Q: What does HSE06-D3(BJ)//r²SCAN+rVV10 give for the etch step Br2(g) → Br (on a further Si) + Br (on a further Si), with the surface's Si-Si parted, and Si-H formed (the first reaction of Br2 near the Ge-Si back bond of (*Si)GeBr3) on (111)-oriented silicon in which every top surface atom carries one H atom (1.15 nm² supercell) (remark: not checked against measurements)?
A: The binding energy of the reactant to the surface (negative if bound) is -0.46 eV and the reaction energy ΔEr (product relative to isolated reactants) is -0.08 eV.

Task: estimate the rev-vdW-DF2//r²SCAN+rVV10 result for the reaction O-Zr(C5H5)(NMe2)(OH)* + H2O → O-Zr(C5H5)(OH)2* + HNMe2 (co-reactant's ligand exchange; following O-H* + ZrCp(NMe2)3 → O-Zr(C5H5)(NMe2)2* + HNMe2 and then O-Zr(C5H5)(NMe2)2* + H2O → O-Zr(C5H5)(NMe2)(OH)* + HNMe2; the grafted Zr is bonded to one O of the surface) on OH-terminated α-cristobalite SiO2(101) with 4.9 OH nm⁻² as single silanols (1.63 nm² surface cell) (remark: not checked against measurements).
Answer: initial-state adsorption energy ΔE_ads (negative if energetically favourable) -0.70 eV, reaction energy after byproduct desorption, relative to the separated reactants -0.50 eV, ΔE (separated reactants → adsorbed products, before desorption) -1.22 eV and ΔE for desorption of the volatile product 0.72 eV